Calculated properties

cubic LaPd₃(111)/cubic Na(111) stack; r2SCAN+rVV10; separation work 1.42 J/m^2; shortest distance across the interface 2.89 Å; work function of LaPd₃ minus that of Na 0.986 eV
Mo0.25W0.75Te2 on PtSTe; HSE06 with r2SCAN's spin-orbit shift; calculated E_g(PtSTe) 1.23 eV; calculated E_g(Mo₀.₂₅W₀.₇₅Te₂) 1.22 eV
R-3m RbLaO2(10-14) on Fm-3m AgCl(100); r2SCAN+rVV10 with HSE06 band edges; VBM of RbLaO₂ relative to AgCl -0.518 eV; CBM of RbLaO₂ relative to AgCl 1.87 eV
cubic Na(110)/cubic Li₂O(111) stack; r2SCAN+rVV10; shortest distance across the interface 3.20 Å; interface dipole 0.901 eV
monoclinic HfSe₃(101)/triclinic Nb₂Se₉(001) stack; r2SCAN+rVV10; separation work 0.0264 J/m^2; shortest distance across the interface 2.75 Å; interface dipole 0.352 eV
cubic Na(110)/rhombohedral FeBO₃(101̄4) stack; r2SCAN+rVV10 (remark: this method failed a lab check: work of separation); separation work 1.53 J/m^2
rhombohedral ZnPdF₆(011̄2)/orthorhombic SrCO₃(101) stack; r2SCAN+rVV10; separation work 0.782 J/m^2; shortest distance across the interface 2.00 Å; interface dipole 1.90 eV
hexagonal Zr₃Al₃C₅(0001) on top of cubic C(111); r2SCAN+rVV10 with HSE06 band edges (remark: this method failed a lab check: a barrier's change between two metals on one substrate); n-type SBH 4.50 eV; p-type SBH 0.809 eV
orthorhombic FeAl₆(100)/tetragonal Ba₂SnO₄(001) stack; r2SCAN+rVV10 (remark: this method failed a lab check: work of separation); separation work 1.02 J/m^2
Ag deposited on a-HfO₂; r2SCAN (remark: a learned potential made the glass); separated-electrode WF 4.01 eV; unrelaxed interfacial separation energy per unit area 0.515 J/m^2
Cd(0001) in contact with PbF₂(111); r2SCAN+rVV10; interfacial distance 2.63 Å
MoSSe/PtSeTe van der Waals heterostructure; r2SCAN+rVV10; interlayer binding energy 15.9 meV/Å²; interlayer distance 3.67 Å; interface dipole 0.0506 eV
cubic CaS(100)/trigonal Pr₂O₂S(0001), lattice match 2; r2SCAN+rVV10 with HSE06 band edges (remark: 4f levels left out); VBM of CaS relative to Pr₂O₂S 0.284 eV; CBM of CaS relative to Pr₂O₂S -0.196 eV
cubic MgO(100)/rhombohedral GeTe(112̄0) stack; r2SCAN+rVV10; separation work 0.364 J/m^2; shortest distance across the interface 3.21 Å; interface dipole -0.0602 eV
In(101) contact to 1L-GeS; r2SCAN+rVV10 with HSE06 band edges (remark: this method failed a lab check: a barrier's change between two contacts, against spectra); n-type SBH 0.852 eV; p-type SBH 1.55 eV
P-3m1 SrMg2As2(0001) on P63/mmc MoSe2(0001); r2SCAN+rVV10; separation work 0.425 J/m^2; shortest distance across the interface 2.93 Å; interface dipole -0.318 eV
cubic ThSe(100)/orthorhombic MgTe₂O₅(010) stack; r2SCAN+rVV10; shortest distance across the interface 2.10 Å; interface dipole -1.53 eV
P63/mmc K3P(0001) on R-3c Al2O3(0001); r2SCAN+rVV10; separation work 1.22 J/m^2; shortest distance across the interface 2.42 Å; interface dipole -1.48 eV
Cd(0001) on ZrSiO4(101) (zircon structure); r2SCAN+rVV10 (remark: this method failed a lab check: a work of adhesion's change between two substrates); ideal work of separation (W_sep) 0.790 J/m^2; W_adh (upper limit 2 × metal surface energy) 0.787 J/m^2
cubic BP(110)/cubic ZnTe(110); r2SCAN+rVV10 with HSE06 band edges; VBM of BP relative to ZnTe 0.519 eV; CBM of BP relative to ZnTe 0.435 eV
In₃Sr deposited on a-SiO₂; r2SCAN (remark: a learned potential made the glass); WF_eff 3.13 eV; separated-electrode WF 2.48 eV; unrelaxed interfacial separation energy per unit area 1.24 J/m^2
hexagonal Hf₅Ge₃(101̄0)/cubic CuS₂(110) stack; r2SCAN+rVV10; separation work 4.24 J/m^2; shortest distance across the interface 2.29 Å; work function of Hf₅Ge₃ minus that of CuS₂ -1.73 eV
hexagonal YB₂(101̄1)/orthorhombic TiB(001) stack; r2SCAN+rVV10; shortest distance across the interface 1.70 Å
Hf₃Si₂/Cd₂SeTe(001) interface; r2SCAN; γ_int -0.0584 J/m^2
monoclinic Ga₂O₃(100)/monoclinic SrGa₄O₇(100) stack; r2SCAN+rVV10; separation work 1.48 J/m^2; shortest distance across the interface 1.94 Å; interface dipole -1.35 eV
amorphous Zn0.6B0.4O1.2 on GaN; r2SCAN with hybrid band edges (remark: a learned potential made the glass; this method failed a lab check: barrier for electrons); conduction band discontinuity (barrier for electrons) 1.33 eV
hexagonal Ti(101̄0)/monoclinic ZrO₂(111̄) stack, lattice match 3; r2SCAN+rVV10; shortest distance across the interface 1.92 Å; interface dipole 0.00665 eV
tetragonal Ni₃P(110)/rhombohedral GeTe(112̄0) stack; r2SCAN+rVV10; shortest distance across the interface 2.28 Å; interface dipole 0.0268 eV
hexagonal WN(101̄0) on top of monoclinic ZrO₂(110); r2SCAN+rVV10 with HSE06 band edges (remark: this method failed a lab check: a barrier's change between two metals on one substrate); n-type SBH 1.69 eV; p-type SBH 3.51 eV
monoclinic BiO₂(100)/hexagonal MoSe₂(0001) stack; r2SCAN+rVV10; separation work 0.263 J/m^2; shortest distance across the interface 3.42 Å; interface dipole -0.0153 eV
cubic Cu(111) on top of trigonal Mg₃Sb₂(0001); r2SCAN+rVV10 with HSE06 band edges (remark: this method failed a lab check: a barrier's change between two metals on one substrate); n-type SBH -0.232 eV; p-type SBH 0.749 eV
rhombohedral Bi(011̄2)/orthorhombic AlGaN₂(100) [wurtzite (11-20)] stack; r2SCAN+rVV10 (remark: this method failed a lab check: work of separation); separation work 0.563 J/m^2